Simulation summary

TPSS run on face-centered cubic Ti finished: density of states within about 0.2 eV of the Fermi level = 1.585 states/eV per atom, mean Fermi velocity = 3.589 10⁵ m/s
PBEsol run on CoNiGeSi (Pm), -0.8% uniaxial strain along [100] finished: density of states within about 0.2 eV of the Fermi level = 0.335 states/eV per atom, energy relative to the unstrained cell = 0.334 meV/atom, uniaxial stress, positive in tension = -0.869 GPa
WC run on Bi2SbS3 (P-3m1) finished: density of states within about 0.2 eV of the Fermi level = 0.527 states/eV per atom
r2SCAN run on FePt (Pm-3m), fixed FeNi cell finished: density of states within about 0.2 eV of the Fermi level = 0.876 states/eV per atom, mean Fermi velocity = 4.347 10⁵ m/s, spin polarisation near the Fermi level = -80.18 %, largest spin moment on one atom = 2.941 μB; vs expt.: unstrained FePt (CuAuI type, P4/mmm): ordered moment 2.8 μB (for Fe, 300 K, ordered, moment parallel to c, neutron diffraction)
PBEsol run on NiPdSi2 (Pmn21), [010] axis strained by +2.4%, remaining dimensions unchanged finished: density of states within about 0.2 eV of the Fermi level = 0.261 states/eV per atom, energy relative to the unstrained cell = 6.459 meV/atom, uniaxial stress, positive in tension = 6.199 GPa
LDA run on Ti4CN2 (I4/mmm), on the lattice of Hf4CN2 finished: density of states within about 0.2 eV of the Fermi level = 0.733 states/eV per atom
GFN1-xTB (tight binding) run on ordered Sn0.125Ge0.875 (R3), +3.6% (0001) biaxial strain, out-of-plane dimension fixed finished: density of states within about 0.2 eV of the Fermi level = 0.395 states/eV per atom, energy relative to the unstrained cell = 25.27 meV/atom, mean in-plane stress, positive in tension = 4.404 GPa
LDA run on AgIn (P4/mmm) finished: density of states within about 0.2 eV of the Fermi level = 0.361 states/eV per atom, mean Fermi velocity = 11.83 10⁵ m/s
r2SCAN run on NTi finished: density of states within about 0.2 eV of the Fermi level = 0.407 states/eV per atom, mean Fermi velocity = 7.312 10⁵ m/s
PBEsol run on Si2Sn (Imm2), fixed GeSi2 cell finished: density of states within about 0.2 eV of the Fermi level = 0.036 states/eV per atom
PBE run on Ni3Cu3Sn2 (Pm), -1.5% biaxial strain in the (001) plane finished: density of states within about 0.2 eV of the Fermi level = 0.494 states/eV per atom, energy relative to the unstrained cell = 3.890 meV/atom, mean in-plane stress, positive in tension = -2.885 GPa
PBE run on BiRbTl2 (Fm-3m) finished: density of states within about 0.2 eV of the Fermi level = 0.183 states/eV per atom, mean Fermi velocity = 5.672 10⁵ m/s
WC run on rock-salt LaP (Fm-3m) (remark: doubtful) finished: density of states within about 0.2 eV of the Fermi level = 0.099 states/eV per atom
LDA run on As2Li5NZr (P4/mmm) (remark: doubtful: the k-mesh, or the interpolation on it, may be too coarse) finished: density of states within about 0.2 eV of the Fermi level = 0.107 states/eV per atom
PBE+D3(BJ) run on Ge4Pb3Si (P3m1) finished: density of states within about 0.2 eV of the Fermi level = 0.126 states/eV per atom
LDA run on PbSiGe2 (P2), on the lattice of SnSiGe2 finished: density of states within about 0.2 eV of the Fermi level = 0.397 states/eV per atom, mean Fermi velocity = 10.22 10⁵ m/s
PBEsol run on AgGaSeTe, ultrathin sheet finished: density of states within about 0.2 eV of the Fermi level = 0.923 states/eV per atom
RPBE run on Hf5CN4 (R-3m) finished: density of states within about 0.2 eV of the Fermi level = 0.292 states/eV per atom
LDA run on CuPt-ordered InAs0.5Sb0.5 (remark: doubtful) finished: density of states within about 0.2 eV of the Fermi level = 0.030 states/eV per atom
r2SCAN run on Sr (Im-3m), under biaxial strain of +1.6% in the (001) plane finished: density of states within about 0.2 eV of the Fermi level = 1.223 states/eV per atom
RPBE run on alpha-Al3Y finished: density of states within about 0.2 eV of the Fermi level = 0.333 states/eV per atom
r²SCAN+SOC run on MoRu (P-6m2), under biaxial strain of +1.2% in the (0001) plane finished: density of states within about 0.2 eV of the Fermi level = 0.916 states/eV per atom, mean Fermi velocity = 4.895 10⁵ m/s, energy relative to the unstrained cell = 7.401 meV/atom, mean in-plane stress, positive in tension = 6.822 GPa
WC run on CdNiTe4Ti, ultrathin sheet, in-plane strain: +1%, biaxial finished: density of states within about 0.2 eV of the Fermi level = 0.833 states/eV per atom, largest spin moment on one atom = 0.000 μB
WC run on TaNbN2 (P-6m2) finished: density of states within about 0.2 eV of the Fermi level = 0.534 states/eV per atom
r²SCAN+SOC run on Hf2N5Nb2Zr (Imm2) finished: density of states within about 0.2 eV of the Fermi level = 0.388 states/eV per atom
PBE run on Ta3Co2NiSi3 (P3m1) finished: density of states within about 0.2 eV of the Fermi level = 0.419 states/eV per atom
PBEsol run on A15 Cr3Ge, under biaxial strain of -1% in the (001) plane finished: density of states within about 0.2 eV of the Fermi level = 0.771 states/eV per atom
rSCAN run on ordered Hf0.5Ti0.5B (Pmc21), -2% strain applied along the [100] axis finished: density of states within about 0.2 eV of the Fermi level = 0.449 states/eV per atom
LDA run on AlAs2P (P-3m1) finished: density of states within about 0.2 eV of the Fermi level = 0.240 states/eV per atom
PBE run on 2H-Ag, [0001] axis strained by +1%, remaining dimensions unchanged finished: density of states within about 0.2 eV of the Fermi level = 0.295 states/eV per atom, energy relative to the unstrained cell = 0.680 meV/atom, uniaxial stress, positive in tension = 1.464 GPa
LAK run on N2TaW (Imm2), +2.25% [100]/[001] shear strain finished: density of states within about 0.2 eV of the Fermi level = 0.344 states/eV per atom, mean Fermi velocity = 5.404 10⁵ m/s
PBEsol run on PtVGeSi (Pm), -1.5% biaxial strain in the (001) plane finished: density of states within about 0.2 eV of the Fermi level = 0.627 states/eV per atom, energy relative to the unstrained cell = 5.503 meV/atom, mean in-plane stress, positive in tension = -3.839 GPa